polar orthorhombic (Pca21) ZrO2 with Be on 3.12% of the cation sites and compensating vacancies on 1.56% of the O sites ((111) film at -2% biaxial strain, one quasi-random Zr31BeO63 cell, uniform polarization reversal with oxygen crossing the cation planes, through Pbcm) was studied in HSE06 on r2SCAN+rVV10 geometries (remark: not checked against measurements), where its polarization reversal barrier equals 147.5 meV per formula unit. A surface Ti atom (bonded to 5 O, and to Cl of the adsorbate; 0.8 Å below the adsorbate-free surface's top heavy atom) beside intact adsorbed HCl on bare (101) surface of anatase TiO2 (adsorption density 0.86 nm⁻²) was studied in HSE06 ΔSCF on r2SCAN+rVV10 geometries (remark: its lab check passed, but had no case like this; its calibration, in a metal, may not carry over; less sure for a transition metal in a compound), where its Ti 2p3/2 core ionization energy (relative to the vacuum level of the surface with no adsorbate, calibrated using one experimental peak) equals 463.61 eV. Within PBEsol on r2SCAN geometries, the recoil ejection of N from the surface of β-Si3N4(10-10) with surface densities of 4.5 nm⁻² for NH2 and 4.5 nm⁻² for NH (nitrogen at a depth of 2.70 Å from the slab's highest atom, attached through 3 N–Si bonds, recoiling perpendicularly outward, 0 K, 1.32 nm² cell) (remark: not checked against measurements) is found to have a neutral N removal energy at frozen geometry of 11.41 eV. Within rev-vdW-DF2 with HSE06 band edges, F at the As position in Al2SbAs (space group P-4m2, tetragonal) (ordered structure, atoms exchanged with the bulk elements) (remark: not checked against measurements) is found to have a defect formation energy with EF halfway between the VBM and CBM of -1.81 eV and a ground-state defect charge for EF − EV = Eg/2 of 0.00 e. An O atom (bonded to 2 In and 2 Zn; 3.06 Å from the defect) at interstitial H (charge +1; as a hydroxyl; nearest metals Zn at 2.4 Å, In at 2.6 Å, Zn at 2.8 Å, In at 2.9 Å and In at 2.9 Å) in a-InZnO (In:Zn = 2:1) was studied in HSE06 on r2SCAN geometries (remark: such values missed their lab check; a learned potential made the glass), where its oxygen-17 quadrupolar coupling C_Q equals -1.38 MHz. Within HSE06 on r2SCAN geometries, an O atom (bonded to 1 In and 3 Zn; 3.55 Å from the defect) at interstitial H (charge -1; as H on metal; nearest metals Zn at 1.7 Å, In at 1.9 Å, In at 2.8 Å, Zn at 2.8 Å and Zn at 2.9 Å) in a-InZnO (In:Zn = 1:5) (remark: such values missed their lab check; a learned potential made the glass; usually not the lowest form at this charge) is found to have an oxygen-17 quadrupolar coupling C_Q of 1.07 MHz. the surface reaction TaBr5* → TaBr4* + Br* on silicon-terminated TaSi2(10-12) precovered with 3.9 N(CH3)2/nm² (surface cell area 1.53 nm²) was studied in harmonic transition-state theory on RPBE//rev-vdW-DF2 (remark: the surface itself rearranges; may be too fast, as any rise to the separated fragments isn't counted), where its log10(sr) at 300 °C, with sr the reactive sticking coefficient without blocking by the layer equals -19.7. Within PBEsol ΔSCF on r2SCAN+rVV10 geometries, an S atom (in COS; bonded to C) of reacted COS (turned into C2H3OS (with CH3 from the slab, on Si)) on silylated SiO2 (α-cristobalite, (101) face) with 2.4 –OSi(CH₃)₃ and 2.4 residual OH per nm² (adsorption density 0.61 nm⁻²) (remark: not checked against measurements; one of several forms of this termination; other products may be lower) is found to have an EB(S 2p3/2) − EB(S 2p3/2, S bonded to C in COS gas) of -3.50 eV. Within G0W0@ωB97X-D3(BJ)//ωB97X-D3(BJ), gaseous SiH3Br (name: bromosilane) is found to have a binding energy of the occupied level numbered 1 from the HOMO, degenerate sets counted once of 11.0 eV, a binding energy of the occupied level numbered 2 from the HOMO, degenerate sets counted once of 13.0 eV, a binding energy of the occupied level numbered 3 from the HOMO, degenerate sets counted once of 13.6 eV and a binding energy of the occupied level numbered 4 from the HOMO, degenerate sets counted once of 18.5 eV. La on Si's site with added H near the interface of nitrided SiO2 on the polar faces of 4H-SiC (2.9 Å into 4H-SiC from interface 1, Si face (0001) of 4H-SiC against nitrided SiO2) was studied in r2SCAN (remark: one site in one model; not checked against measurements), where its E_bind of H (isolated-atom reference, positive = stable against loss of the atom), same charge +1 with and without the atom equals 2.40 eV, its E_bind of H (isolated-atom reference, positive = stable against loss of the atom), same charge 0 with and without the atom equals 1.98 eV, its E_bind of H (isolated-atom reference, positive = stable against loss of the atom), same charge -1 with and without the atom equals 0.93 eV, its hydrogen binding energy referenced to the isolated atom (εF = E_VBM of 4H-SiC, positive if favorable) equals 2.40 eV, its H removal energy referenced to the free atom at EF = (Ec + Ev)/2 of 4H-SiC (positive if bound) equals 1.51 eV and its H binding energy Eb (free-atom reference, positive if bound, EF at the 4H-SiC CBM) equals 0.93 eV. Within RPBE on rescaled PBEsol geometries, a freestanding 3 nm thick membrane with (111) surface orientation, made of cobalt (space group Fm-3m, cubic) (15-atomic-layer-thick film) (remark: not checked against measurements) is found to have a formation energy per atom relative to the parent bulk crystal at 0 K of 0.083 eV per atom and an excess energy normalized by the nominal surface area at 0 K of 1.84 J m-2. Within HSE06, Cr at the Ga position in zinc-blende gallium antimonide (minimum-energy configuration at every charge state) (remark: not checked against measurements) is found to have a (0/1-) CTL above the VBM of 0.19 eV, a dε(0/-1)/dP, referenced to the VBM of 8 meV/GPa and a d(EC − ET)/dp, 0/-1 level of 145 meV/GPa. An ordered monolayer of the thiol C6H5F9S (R-SH → RS* + ½ H2, R = 1H,1H,2H,2H-perfluorohexyl) on clean Ta(110) (3.72 molecules per square nanometre, with 2 in the computational cell) was studied in optB88-vdW on rev-vdW-DF2 geometries (remark: not checked against measurements; noisy by about 0.05 eV), where its Φ_bare equals 4.99 eV. the reaction Ru(CH3C(O)CHC(CH2)O)(acac)* → Ru(acac)* + CH3C(O)CHC(CH2)O* on Al/Ru-terminated RuAl(110) (acac: acetylacetonate) was studied in harmonic transition-state theory on RPBE//rev-vdW-DF2 (remark: DFT didn't follow the whole path), where its log₁₀ of the forward rate constant kf (s⁻¹) at 200 °C equals 2.7, its log₁₀ of the forward rate constant kf (s⁻¹) at 300 °C equals 4.7, its log₁₀ of the forward rate constant kf (s⁻¹) at 400 °C equals 6.2 and its log10(k_rev/s⁻¹) at 300 °C, per site at unit coverages equals 0.2. Within r2SCAN+rVV10, the reaction N2H4 → NHNH2* + H* (dissociative adsorption) on clean GaAs(110) (1.35 nm² surface cell) is found to have a R(H-As) in the transition-state geometry, new bond of 1.64 Å, a R(N-Ga) in the transition-state geometry, new bond of 2.06 Å, a TS bond length of the H–N bond that is cleaved of 1.63 Å and a lower bound on the imaginary frequency of the transition state of 999 cm⁻¹. Within HISS, O vacancy in the vicinity of the a-SiO2/a-ZrO2 interface (a-SiO2 side, 5.6 Å from interface 2, site with 2 Si nearest neighbors) (remark: one site in one model; includes a wider rearrangement of the stack; not converged with the cell's size; the same calculation in HSE06 missed its lab check) is found to have an effective Hubbard correlation energy U of the defect at charge +1 of -0.89 eV. An In atom (bonded to 6 O at 2.10 to 2.62 Å) in a-InGaO (In:Ga = 1:5) (defect-free, melt-quenched sample 5) was studied in r2SCAN with semicore states (remark: such values missed their lab check, which had only other elements; a learned potential made the glass), where its ¹¹⁵In nuclear quadrupole coupling constant (C_Q) equals 250 MHz. the gas-phase ligand-exchange reaction SiH2(OCH3)2 + BH3 → SiH3OCH3 + BH2OCH3 was studied in CCSD(T)//ωB97X-D3(BJ) (remark: not checked against measurements), where its singlet TS enthalpy relative to isolated reactants (T = 298 K) equals -7.6 kJ/mol. the gas-phase dissociative ionization e⁻ + BH(iPr)2 → B(iPr)2 + H⁺ + 2 e⁻ was studied in ωB97M-V//ωB97X-D3(BJ) (remark: not checked against measurements), where its thermodynamic energy threshold E_thr at 0 K equals 17.93 eV. Ba on Hf's site next to interstitial Cu in monoclinic HfO2 (space group P21/c) (charge 0, spin 1/2, about C1 symmetry, nucleus: Cu with 4 O at 1.90 to 1.93 Å and 2 Hf at 2.55 to 2.56 Å, part of the defect and with the most spin) was studied in DD-PBE0 on HSE06 geometries, where its spin density integrated over the atom's Voronoi cell equals 0.616 electrons. Within r2SCAN+rVV10, the reaction N (adatom) + Sb (top layer) → N (top layer) + Sb (adatom) (incorporation of an adatom) on adsorbate-free Sb-terminated Si(001) surface with 2×1 periodicity (2.36 nm² surface cell) (remark: not checked against measurements; includes a rearrangement of the surface) is found to have a ΔE_inc (negative if favourable) of -2.23 eV. Within rev-vdW-DF2, Ni(NO) adsorbed on Al-terminated NiAl(100) (remark: some starts fell apart, so it may be short-lived) is found to have a q_Bader(ads) of -1.90 e, a work-function difference between the surface with and without the adsorbate, one adsorbate per 1.0 nm² of 0.44 eV and a largest harmonic frequency of the adsorbed species of 1777 cm⁻¹. Within HSE06 on r2SCAN geometries, a Ga atom (with a share of the trapped electrons; neighbours O at 1.88, 1.92 and 1.94 Å; nearest metal Ga at 2.56 Å; 1.84 Å from the defect) at an O vacancy holding one H (charge -1; as H on metal; the missing O was bonded to 3 Ga and 1 Zn; nearest metals Ga at 1.5 Å, Ga at 1.8 Å, Zn at 2.2 Å, Ga at 2.4 Å and Zn at 3.4 Å) in amorphous In-Ga-Zn oxide (In:Ga:Zn = 1:4:1) (remark: such values missed their lab check; a learned potential made the glass; it may ionize in a larger cell; metals trap two of the electrons, and in HSE06 such forms are almost never as stable as charge +1) is found to have a NQCC C_Q for Ga-71 of 27.0 MHz and an electric field gradient asymmetry parameter of 0.57. Within r2SCAN+rVV10, the etch step (*Ge)Ge(OH)3 + HF(g) → *GeH + GeF(OH)3(g) (HF breaking the last Ge-Ge back bond; once the site has reacted with 2 H2O) on Ge(111), with one H on each top Ge atom (1.25 nm² cell) is found to have a change in surface-normal dipole per cell at the TS vs. the pre-reaction surface (outward positive) of -0.18 e Å, a Hirshfeld charge of the reacting F in the TS of -0.21 e and a Hirshfeld charge of the reacting H in the TS of 0.01 e. Within r2SCAN, a Ga atom (bonded to 4 O; 3.38 Å from the defect) at interstitial H (charge +1; as a hydroxyl; nearest metals In at 2.4 Å, In at 2.4 Å, In at 3.0 Å, Ga at 3.1 Å and Ga at 3.1 Å) in amorphous In-Ga oxide (In:Ga = 2:1) (remark: not checked against measurements; a learned potential made the glass; without the cell's charged background, about 0.2 eV higher per unit of positive charge; with the core hole its sign may differ) is found to have a Ga 1s binding energy shift without final-state effects, relative to the Ga average in the defect-free film of 0.22 eV and an initial-state ΔBE(Ga 1s) vs. the same atom without the defect of -0.28 eV. Within r2SCAN+rVV10, a neutral As atom on Si's site in clean Si(001)-2×1, strained by −1.5% in its plane (2.29 nm² supercell) (remark: a carrier lies partly on the slab's underside; its k-points omit Γ, so the gap may be too wide) is found to have a highest occupied level of the slab (with As in the fourth atomic layer (between the dimer rows), relative to vacuum) of -4.84 eV, a lowest unoccupied level of the slab (with As in the fourth atomic layer (between the dimer rows), relative to vacuum) of -4.68 eV, a highest occupied level of the slab (with As in the fourth atomic layer (under a dimer row), relative to vacuum) of -4.86 eV and a lowest unoccupied level of the slab (with As in the fourth atomic layer (under a dimer row), relative to vacuum) of -4.67 eV. Within HSE06, Ge at the La position paired with Al at the La position in hexagonal lanthanum oxide (minimum-energy configuration at every charge state) (remark: depends on the cell's size; its two charges lie on unlike sites or axes; not checked against measurements) is found to have a Fermi level above EV at which the stable charge state changes between -1 and -3, for a hydrostatic volume change of -1.5% of 4.574 eV, a Fermi level above EV at which the stable charge state changes between -1 and -3, for a hydrostatic volume change of +1.5% of 4.373 eV, a thermodynamic transition level ε(-1/-3) relative to the valence band maximum under -2% biaxial strain in the (001) plane of 4.866 eV, a thermodynamic transition level ε(-1/-3) relative to the valence band maximum under +2% biaxial strain in the (001) plane of 3.965 eV, a (-1/-3) charge transition level above the VBM at -1% strain under uniaxial stress along [100], most favorable defect orientation of 4.451 eV and a (-1/-3) charge transition level above the VBM at +1% strain under uniaxial stress along [100], most favorable defect orientation of 4.393 eV. the reaction NH2NH* → NHNH* + H* on Rh(100) was studied in harmonic transition-state theory on RPBE//rev-vdW-DF2, where its log₁₀ of the forward rate constant kf (s⁻¹) at 200 °C equals 6.8, its log₁₀ of the forward rate constant kf (s⁻¹) at 300 °C equals 7.9, its log₁₀ of the forward rate constant kf (s⁻¹) at 400 °C equals 8.7 and its log10(k_rev/s⁻¹) at 300 °C, per site at unit coverages equals 1.0. Se on O's site in β-Ga2O3 (space group C2/m) (on the O site with 4 Ga neighbours at a mean 2.01 Å, net spin 0 μB at charge +6 and 1 μB at charge +5) was studied in DD-r2SCAN (remark: it has rearranged away from the named sites; one charge is never the lowest (negative U); an unsure charge correction; from an extrapolated curve; such barriers missed their lab check, and real ones can be far lower), where its classical electron-capture energy barrier from the crossing of the configuration-coordinate curves, initial charge +6 equals 0.38 eV and its activation barrier for capture of an electron at charge +6, Marcus model equals 0.17 eV. An O atom (neighbours Ga at 1.89 Å (which has 4 O), Ga at 1.91 Å (4 O), Zn at 2.11 Å (4 O), Zn at 2.20 Å (4 O)) in a-GaZnO (Ga:Zn = 2:1) (pristine structure from quench run 2, 1 eV line broadening, absolute energy scale set by the measured peak of ZnO) was studied in LAK with a full core hole on r2SCAN geometries (remark: such values missed their lab check; a learned potential made the glass), where its onset energy of the oxygen K-edge NEXAFS spectrum at the 0.25 Mb level equals 532.75 eV, its E_centroid (O K-edge XAS, 528–548 eV) equals 538.33 eV, its location of the 1st of 2 maxima in the O K-edge absorption cross-section equals 534.5 eV and its O K-edge absorption peak energy (2nd of 2 peaks) equals 538.3 eV. the reaction MoCp2Cl2* → Mo(cyclo[CCHCHCHCH])CpCl2* + H* on Mo(110) precovered with 3.4 C2H5 per nm² (surface cell area 1.75 nm²) was studied in rev-vdW-DF2 (remark: this method missed its lab check on clean surfaces' barriers; an adsorbed state may be short-lived; it may split as it lands; further bonds break past the saddle), where its reaction barrier measured from the adsorbed reactant equals 0.01 eV. Within r2SCAN molecular dynamics, one impact of a neutral 25 eV Xe atom on bare silicon (100) with p(2×2) dimer buckling (0° off normal, aimed 0.1 Å from the uppermost Si, initial line of flight 0.10 Å from top Si and 1.82 Å from Si at depth 1.4 Å, T_sub = 0 K, depth w.r.t. the uppermost host atom (+ below, − above)) (remark: the slab is thin for this impact; one trajectory, not a mean) is found to have a projectile depth position (t = 59.4 fs) of -0.97 Å, a projectile depth position (t = 75.9 fs) of -0.35 Å, a projectile depth position (t = 153.5 fs) of 1.61 Å, a projectile depth position (t = 278.4 fs) of 1.74 Å, a projectile depth position (t = 422.4 fs) of -0.76 Å and a projectile depth position (t = 509.4 fs) of -2.65 Å.